Calculated properties

RPBE//rev-vdW-DF2 gives the reaction Al(C2H5)* + H* → Al* + C2H6* on Al/Cu-terminated η2-CuAl(001) (axes b < c < a) (remark: a lower minimum lies just before the saddle) a ΔE‡ from the separately adsorbed reactants of 1.34 eV.

optB88-vdW//rev-vdW-DF2 predicts that the reaction Pt(CH3)3(Cp)* + O* → Pt(CH3)3* + cyclo[CH(O)CHCHCHCH]* on Pt(111) (remark: the same calculation in rev-vdW-DF2 missed its lab check; only an estimate, as no saddle converged) has a ΔE‡ from the separately adsorbed reactants of 0.54 eV.

RPBE//rev-vdW-DF2 gives the reaction Ir(MeCp)(chd)* + O* → Ir(cyclo[C(CH2)CHCHCHCH])(chd)* + OH* on Ir(100) (chd: 1,3-cyclohexadiene) (remark: an adsorbate's ring lies on the surface, and has nearly left its metal) a ΔE‡ from the separately adsorbed reactants of 1.10 eV.

optB88-vdW//rev-vdW-DF2 gives the reaction MoCp(CO)2(NO)* + O* → Mo(cyclo[CCHCHCHCH])(CO)2(NO)* + OH* on Mo(110) precovered with 11.4 O per nm² (simulation cell of 1.75 nm² in the surface plane) (remark: the same calculation in rev-vdW-DF2 missed its lab check on clean surfaces' barriers; the layer rearranges into a higher form than its reference, and a lower one may exist; the layer rearranges into a lower form than its reference; the layer has a lower arrangement that the search missed) a ΔE‡ from the separately adsorbed reactants of 2.17 eV.